DFT results

Li3(N3)2Cl (C2/m, no. 12)
functional: r²SCAN+rVV10
magnetization M: 0.00 μB per atom

Sr2GaSi3 (P3m1, no. 156)
functional: DFT (PBEsol)
cell volume per atom: 22.6 Å³/atom